First-principles data

Formula & Symmetry & Case & Method & Result & experiment \\
\hline
In2Se3 & P-3m1 & - & r²SCAN+rVV10 & formation enthalpy -0.65 eV per atom & In2Se3 (hexagonal): formation enthalpy = -326.4 kJ/mol (298 K) \\
MnNi2Bi & P-3m1 & - & r²SCAN+rVV10 & volume per atom 15.6 A^3/atom & - \\
Pt2SnVSe6 & P2_1/m & - & r²SCAN+rVV10 & formation enthalpy -0.55 eV per atom & - \\
Li2SiF6 & P321 & (10-12) surface & DFT-r2SCAN & surface energy σ 0.43 J/m^2 & - \\
LuFe4Si2 & Pnnm & (121) surface & DFT-r2SCAN & surface energy σ 2.14 J/m^2 & - \\
Ba3CeNi2O9 & P6_3/mmc & - & DFT-HSE06 & calculated smallest direct band-gap energy Eg,dir 3.15 eV; D_calc 6.63 g cm⁻³; energy above the convex hull of competing phases 25 meV/atom & - \\
LiBe4N3 & P2_1 & - & DFT-HSE06 & calculated smallest direct band-gap energy Eg,dir 5.31 eV & - \\
Li2Ca5As2S3 & R-3m & - & r²SCAN+rVV10 & calculated bandgap 1.47 eV & - \\
AlTiN & P-3m1 & - & DFT-r2SCAN & formation enthalpy -1.12 eV per atom & - \\
Cr2Ge & P-3m1 & - & DFT-r2SCAN & net magnetic moment μ 0.00 μ_B/atom & - \\
WMo2N3 & P4/mmm & - & DFT-r2SCAN & volume per atom 11.4 A^3/atom & - \\
Au3SbS3 & R3c & - & r²SCAN+rVV10 & calculated smallest direct band-gap energy Eg,dir 1.60 eV & - \\
Cd4TeSeS2 & I-42m & - & r²SCAN+rVV10 & net magnetic moment μ 0.00 μ_B/atom & - \\
Ba2MnTaO6 & I4/mmm & - & r²SCAN+U & modulus of rigidity 89 GPa; E 222 GPa & - \\
Ta3Bi5 & P-3m1 & - & r²SCAN+rVV10 & net magnetic moment μ 0.00 μ_B/atom & - \\
ZrWO5 & Cc & - & r²SCAN+rVV10 & net magnetic moment μ 0.00 μ_B/atom & - \\